Simulation summary

Calculations on one additional B atom incorporated in an amorphous Ti60Ni40 matrix (in one cell, at the most stable site, with nearby atoms Ni 2.17, Ti 2.33, Ti 2.34, Ti 2.38, Ti 2.43, Ti 2.43, Ti 2.43, Ti 2.47, Ti 2.97 Å away) with DFT (r2SCAN) (remark: a most stable site has a host atom moved to another place, and a lower one may have been missed; a learned potential made the glass) yield a q_Bader(B) of -1.90 e, an approximate partial volume of B of 1.5 Å^3, a change in the cell's magnetic moment on adding B of -0.55 Bohr magnetons and a largest single-atom displacement in the host matrix (species: Ni) of 4.21 Å.
With DFT (r2SCAN), we obtain for vacancy-trapped boron in V (Im-3m) (nearest neighbors of B: 14 V) (remark: run without spin, though r2SCAN would give the crystal moments) a B Bader charge of -1.43 e and a B Bader volume of 14.2 Å^3.
Calculations on the complex formed by C substituting for B and a vacancy on the N sublattice in h-BN (at the measured lattice, charge -2, atom: B with 2 N at 1.47 to 1.57 Å and 1 C at 1.55 Å, 1.5 Å from the defect) with DFT (r2SCAN) yield a B Bader charge q (ground state) of 2.04 e and a Δq_Bader(B) relative to the pristine bulk of -0.18 e.
Calculations on a B atom (in a molecule with no bond to the surface; bonded to 3 O) of intact adsorbed B(OMe)3 on α-cristobalite SiO2(101) with 4.9 single silanols per nm² (coverage 0.61 per nm²) with r²SCAN on r²SCAN+rVV10 geometries yield a ground-state QTAIM charge of B of 2.35 e, a Bader charge on B in the core-hole state, including the charge of the hole of 2.08 e and a screening electrons gained by the adsorbate with the core hole (Bader count, which overstates charge transfer) of 0.08.
Calculations on B migration by the interstitial mechanism in TiSi2 (Cmcm) (on the way B takes a site of Si and pushes that atom out, at the highest saddle for diffusion along [001], B next to 2 Ti and 4 Si) with DFT (r2SCAN) yield a B Bader charge of -1.72 e and a B Bader volume of 11.5 Å^3.
Calculations on brittle cleavage along a (111) sheet of B solutes occupying Si lattice sites in Co1 Si2 (Fm-3m) (fluorite-type, 2.05 B/nm² (1 per 4 in-plane primitive cells), charge-neutral cell, cleaved between planes 1.53 Å apart, Si-terminated on both sides, B in the bulk before cleavage) with DFT (r2SCAN) yield a B Bader charge of -0.31 e, a d_min(B-Co) of 2.013 Å and an expansion perpendicular to the sheet of -0.14 Å.
With DFT (r2SCAN), we obtain for an additional boron atom in the amorphous Ru50Ti50 matrix (starting positions at the largest voids, after relaxation, mean over sites) (remark: a learned potential made the glass) a Bader partial charge of boron at the transition state of the lowest-activation-energy hop of -0.72 e, a QTAIM atomic volume of B at the saddle point of the hop with the smallest migration barrier of 10.4 Å^3, a local magnetic moment of B at the transition state of the lowest-barrier jump of 0 Bohr magnetons and a dNN(B) at the saddle point of the lowest-barrier hop of 2.02 Å.